Computed values

[HSE06 with spin-orbit coupling where it matters, at 300 K] Sn2P2Se6 in P21/c: hole density-of-states effective mass (HSE06) = 1.59 mₑ
[HSE06 with spin-orbit coupling where it matters, at 300 K] InAlSb2 in P-4m2: hole density-of-states effective mass (HSE06) = 0.24 mₑ
[HSE06 with spin-orbit coupling where it matters, at 300 K] In7GaAs8 in F-43m: hole density-of-states effective mass (HSE06) = 0.67 mₑ
[HSE06 with spin-orbit coupling where it matters, at 300 K] defect chalcopyrite Al2HgTe4: hole density-of-states effective mass (HSE06) = 0.39 mₑ
[HSE06 with spin-orbit coupling where it matters, at 300 K] SnZnCuAgSe4 in #82: hole density-of-states effective mass (HSE06) = 0.76 mₑ
[HSE06 with spin-orbit coupling where it matters, at 300 K] LN-type zinc metastannate: hole density-of-states effective mass (HSE06) = 8.21 mₑ
[HSE06 with spin-orbit coupling where it matters, at 300 K] Zn2SnSiP4 in I-4: hole density-of-states effective mass (HSE06) = 0.78 mₑ
[HSE06 with spin-orbit coupling where it matters, at 300 K] ThPtSn in F-43m: hole density-of-states effective mass (HSE06) = 1.20 mₑ
[HSE06 with spin-orbit coupling where it matters, at 300 K] BaHf4N6 in Cmcm: hole density-of-states effective mass (HSE06) = 2.25 mₑ
[HSE06 with spin-orbit coupling where it matters, at 300 K] RhSbSe in #198: hole density-of-states effective mass (HSE06) = 1.15 mₑ
[HSE06 with spin-orbit coupling where it matters, at 300 K] Al2InAs3 in #9: hole density-of-states effective mass (HSE06) = 0.69 mₑ
[HSE06 with spin-orbit coupling where it matters, at 300 K] GeSiTe3 in #14, carriers: holes: hole density-of-states effective mass (HSE06) = 3.34 mₑ
[HSE06 with spin-orbit coupling where it matters, at 300 K] InGa3As4 in P-43m: hole density-of-states effective mass (HSE06) = 0.65 mₑ
[HSE06 with spin-orbit coupling where it matters, at 300 K] Mg3Cd2Se5 in I-4m2: hole density-of-states effective mass (HSE06) = 1.15 mₑ
[HSE06 with spin-orbit coupling where it matters, at 300 K] RhSbAs in #14: hole density-of-states effective mass (HSE06) = 1.13 mₑ
[HSE06 with spin-orbit coupling where it matters, at 300 K] SnCa3Se4 in #123: hole density-of-states effective mass (HSE06) = 0.60 mₑ
[HSE06 with spin-orbit coupling where it matters, at 300 K] ordered AuAlTe1.5Se0.5 in #5: hole density-of-states effective mass (HSE06) = 0.36 mₑ
[HSE06 with spin-orbit coupling where it matters, at 300 K] ordered Cd0.8Zn0.2S in #160: hole density-of-states effective mass (HSE06) = 1.20 mₑ
[HSE06 with spin-orbit coupling where it matters, at 300 K] AlBe2AgTe4 in #82: hole density-of-states effective mass (HSE06) = 0.44 mₑ
[HSE06 with spin-orbit coupling where it matters, at 300 K] ordered Mg0.5Hg0.25Zn0.25Se in #121: hole density-of-states effective mass (HSE06) = 1.06 mₑ
[HSE06 with spin-orbit coupling where it matters, at 300 K] BeCdS2 in #33: hole density-of-states effective mass (HSE06) = 1.08 mₑ
[HSE06 with spin-orbit coupling where it matters, at 300 K] HoTlTe2 in #166 (remark: without spin-orbit coupling): hole density-of-states effective mass (HSE06) = 0.20 mₑ
[HSE06 with spin-orbit coupling where it matters, at 300 K] bytízite (Cu3SbSe3): hole density-of-states effective mass (HSE06) = 0.66 mₑ
[HSE06 with spin-orbit coupling where it matters, at 300 K] Ga2AgAsSe2 in #119: hole density-of-states effective mass (HSE06) = 0.41 mₑ